DFT results

Formula; Symmetry; Case; Method; Remark; Result
B4 zinc oxide; -; defect pair of a missing Zn atom and a substitutional F impurity at the O site, net charge -1 e; DFT (r2SCAN); such values missed their lab check; "initial-state O 1s BE shift vs. the perfect crystal (avg. of 2 atoms, 2.7 Å from defect center) -1.55 eV; initial-state ΔBE(O 1s) vs. defect-free crystal (single atom at r = 2.8 Å from defect center) -1.52 eV; initial-state O 1s BE shift vs. the perfect crystal (avg. of 2 atoms, 3.7 Å from defect center) -0.17 eV; initial-state O 1s BE shift vs. the perfect crystal (avg. of 2 atoms, 4.0 Å from defect center) -0.17 eV"
bixbyite indium oxide; Ia-3; defect pair of a H interstitial defect and a substitutional C impurity at the O site, net charge -1 e; DFT (r2SCAN); such values missed their lab check; "initial-state ΔBE(O 1s) vs. defect-free crystal (single atom at r = 2.5 Å from defect center) -0.54 eV; initial-state ΔBE(O 1s) vs. defect-free crystal (single atom at r = 2.8 Å from defect center) -0.72 eV; initial-state O 1s BE shift vs. the perfect crystal (avg. of 2 atoms, 2.9 Å from defect center) -0.47 eV; initial-state O 1s BE shift vs. pristine bulk (one atom at 3.4 Å from the defect center, lower-valued of 2 distinct environments there) -0.58 eV; mean O 1s BE shift vs. defect-free bulk in the initial-state approximation (2 atoms 3.4 Å from the defect centre, higher-valued of 2 groups at this distance) -0.49 eV"
α-alumina; R-3c; defect pair of a substitutional Si impurity at the Al site and a substitutional N impurity at the O site, net charge 0 e; DFT (r2SCAN); such values missed their lab check; "initial-state ΔBE(O 1s) vs. defect-free crystal (single atom at r = 2.1 Å from defect center) 0.28 eV; initial-state O 1s BE shift vs. pristine bulk (one atom at 2.2 Å from the defect center, lower-valued of 2 distinct environments there) 0.37 eV; mean O 1s BE shift vs. defect-free bulk in the initial-state approximation (2 atoms 2.2 Å from the defect centre, higher-valued of 2 groups at this distance) 0.51 eV; initial-state O 1s BE shift vs. pristine bulk (one atom at 2.8 Å from the defect center, lower-valued of 2 distinct environments there) -0.27 eV; initial-state O 1s core-level binding energy shift relative to the pristine crystal for an atom 2.8 Å from the defect center (higher value of 2 inequivalent site types at that distance) 0.37 eV; initial-state O 1s BE shift vs. the perfect crystal (avg. of 2 atoms, 3.0 Å from defect center) -0.11 eV"
monoclinic IGZO (InGaZnO4); P2/m; O interstitial, Ga and Zn in ordered rows, 0 charge state, oxygen site bonded to 1 Ga at 1.94 Å and 3 In at 2.21–2.23 Å; DFT (r2SCAN); such values missed their lab check; "initial-state ΔBE(O 1s) vs. defect-free crystal (single atom at r = 0.0 Å from defect center) 1.37 eV; initial-state ΔBE(O 1s) vs. defect-free crystal (single atom at r = 1.5 Å from defect center) 1.25 eV; initial-state ΔBE(O 1s) vs. defect-free crystal (single atom at r = 2.5 Å from defect center) -0.10 eV; initial-state O 1s BE shift vs. the perfect crystal (avg. of 4 atoms, 2.9 Å from defect center) -0.03 eV; initial-state O 1s BE shift vs. the perfect crystal (avg. of 2 atoms, 3.1 Å from defect center) 0.16 eV; initial-state ΔBE(O 1s) vs. defect-free crystal (single atom at r = 3.4 Å from defect center) -0.01 eV"
cassiterite (tin dioxide); -; defect pair of a substitutional Nb impurity at the Sn site and a substitutional Al impurity at the Sn site, net charge 0 e; DFT (r2SCAN); such values missed their lab check; "initial-state O 1s BE shift vs. the perfect crystal (avg. of 2 atoms, 1.3 Å from defect center) 0.23 eV; initial-state O 1s BE shift vs. the perfect crystal (avg. of 2 atoms, 2.4 Å from defect center) -0.35 eV; initial-state O 1s BE shift vs. the perfect crystal (avg. of 2 atoms, 2.6 Å from defect center) 0.29 eV; initial-state O 1s BE shift vs. the perfect crystal (avg. of 2 atoms, 3.3 Å from defect center) -0.47 eV; initial-state O 1s BE shift vs. the perfect crystal (avg. of 2 atoms, 3.5 Å from defect center) 0.03 eV; initial-state ΔBE(O 1s) vs. defect-free crystal (single atom at r = 4.0 Å from defect center) 0.02 eV"
monoclinic HZO (HfZrO4); Pc; defect pair of a H interstitial defect and a missing O atom, ferroelectric orthorhombic phase with alternating (001) planes of Hf and Zr, q = -1, at the O site neighboring 2 Hf at 2.13–2.25 Å and 2 Zr at 2.13–2.26 Å; DFT (r2SCAN); such values missed their lab check; initial-state ΔBE(O 1s) vs. defect-free crystal (single atom at r = 4.2 Å from defect center) -0.32 eV
monoclinic hafnium oxide; P21/c; substitutional S impurity at the O site, net charge +2, at the O lattice position having 3 Hf atoms 2.04 to 2.14 Å away; DFT (r2SCAN); such values missed their lab check; "initial-state ΔBE(O 1s) vs. defect-free crystal (single atom at r = 3.0 Å from defect center) 0.37 eV; initial-state ΔBE(O 1s) vs. defect-free crystal (single atom at r = 3.3 Å from defect center) 0.28 eV; initial-state O 1s BE shift vs. the perfect crystal (avg. of 2 atoms, 3.4 Å from defect center) 0.40 eV; initial-state ΔBE(O 1s) vs. defect-free crystal (single atom at r = 3.8 Å from defect center) 0.57 eV; initial-state ΔBE(O 1s) vs. defect-free crystal (single atom at r = 4.0 Å from defect center) 0.61 eV; initial-state ΔBE(O 1s) vs. defect-free crystal (single atom at r = 4.1 Å from defect center) 0.73 eV"
α-quartz SiO2; P3221; interstitial Si, charge +2; DFT (r2SCAN); such values missed their lab check; "initial-state O 1s core-level binding energy shift relative to the pristine crystal for an atom 3.8 Å from the defect center (higher value of 2 inequivalent site types at that distance) 3.03 eV; initial-state ΔBE(O 1s) vs. defect-free crystal (single atom at r = 4.5 Å from defect center) 1.74 eV"
cubic magnesium oxide (MgO); Fm-3m; defect pair of a H interstitial defect and a H interstitial defect, net charge 0 e; DFT (r2SCAN); such values missed their lab check; "initial-state ΔBE(O 1s) vs. defect-free crystal (single atom at r = 1.6 Å from defect center) -0.24 eV; initial-state O 1s BE shift vs. the perfect crystal (avg. of 3 atoms, 2.4 Å from defect center) -0.20 eV; initial-state O 1s BE shift vs. the perfect crystal (avg. of 3 atoms, 3.1 Å from defect center) 0.10 eV; initial-state O 1s BE shift vs. the perfect crystal (avg. of 2 atoms, 4.0 Å from defect center) -0.22 eV"
hafnon (hafnium silicate); -; substitutional Sb impurity at the Hf site, net charge -1 e; DFT (r2SCAN); such values missed their lab check; "initial-state O 1s BE shift vs. the perfect crystal (avg. of 4 atoms, 2.2 Å from defect center) -0.59 eV; initial-state O 1s BE shift vs. the perfect crystal (avg. of 4 atoms, 2.4 Å from defect center) -0.55 eV"
monoclinic ZrO2; P21/c; C on O's site next to F on O's site, charge -1, on the O site with 4 Zr at 2.15 to 2.27 Å and the O site with 3 Zr at 2.05 to 2.16 Å; DFT (r2SCAN); such values missed their lab check; "initial-state O 1s BE shift vs. the perfect crystal (avg. of 2 atoms, 2.7 Å from defect center) -0.26 eV; initial-state ΔBE(O 1s) vs. defect-free crystal (single atom at r = 2.9 Å from defect center) -0.25 eV; initial-state ΔBE(O 1s) vs. defect-free crystal (single atom at r = 3.0 Å from defect center) -0.25 eV; initial-state O 1s core-level binding energy shift relative to the pristine crystal, averaged over 2 atoms at 3.1 Å from the defect center (lower value of 2 inequivalent site types at that distance) -0.23 eV; initial-state O 1s core-level binding energy shift relative to the pristine crystal for an atom 3.1 Å from the defect center (higher value of 2 inequivalent site types at that distance) -0.16 eV; initial-state ΔBE(O 1s) vs. defect-free crystal (single atom at r = 3.3 Å from defect center) -0.14 eV"
β-gallium oxide; C2/m; defect pair of a missing Ga atom and a substitutional Al impurity at the Ga site, net charge -3, at the Ga lattice position having 4 O atoms 1.84 to 1.87 Å away; DFT (r2SCAN); such values missed their lab check; "initial-state O 1s core-level binding energy shift relative to the pristine crystal, averaged over 2 atoms at 1.9 Å from the defect center (lower value of 2 inequivalent site types at that distance) -2.05 eV; mean O 1s BE shift vs. defect-free bulk in the initial-state approximation (4 atoms 1.9 Å from the defect centre, higher-valued of 2 groups at this distance) -1.90 eV; initial-state O 1s BE shift vs. the perfect crystal (avg. of 2 atoms, 3.8 Å from defect center) -2.26 eV"
tetragonal strontium titanate; I4/mcm; missing Sr atom, net charge -2 e; DFT (r2SCAN); such values missed their lab check; "initial-state ΔBE(O 1s) vs. defect-free crystal (single atom at r = 2.7 Å from defect center) 0.07 eV; initial-state O 1s BE shift vs. the perfect crystal (avg. of 5 atoms, 2.8 Å from defect center) 0.07 eV; initial-state O 1s BE shift vs. the perfect crystal (avg. of 6 atoms, 2.9 Å from defect center) 0.07 eV; initial-state ΔBE(O 1s) vs. defect-free crystal (single atom at r = 4.7 Å from defect center) -0.09 eV; initial-state ΔBE(O 1s) vs. defect-free crystal (single atom at r = 4.8 Å from defect center) -0.09 eV"
sinoite (disilicon dinitride oxide); -; defect pair of a substitutional P impurity at the Si site and a substitutional F impurity at the O site, net charge -2 e; DFT (r2SCAN); such values missed their lab check; "initial-state ΔBE(O 1s) vs. defect-free crystal (single atom at r = 4.0 Å from defect center) -1.29 eV; initial-state ΔBE(N 1s) vs. defect-free crystal (single atom at r = 4.1 Å from defect center) -0.76 eV; initial-state ΔBE(O 1s) vs. defect-free crystal (single atom at r = 4.1 Å from defect center) -1.56 eV; initial-state ΔBE(N 1s) vs. defect-free crystal (single atom at r = 4.4 Å from defect center) -0.72 eV"
cubic yttrium oxide; -; substitutional N impurity at the O site, net charge -1 e; DFT (r2SCAN); such values missed their lab check; "initial-state O 1s BE shift vs. the perfect crystal (avg. of 4 atoms, 3.0 Å from defect center) -0.35 eV; initial-state ΔBE(O 1s) vs. defect-free crystal (single atom at r = 3.2 Å from defect center) -0.36 eV; initial-state O 1s BE shift vs. the perfect crystal (avg. of 4 atoms, 3.5 Å from defect center) -0.30 eV; initial-state O 1s BE shift vs. the perfect crystal (avg. of 2 atoms, 3.7 Å from defect center) -0.29 eV"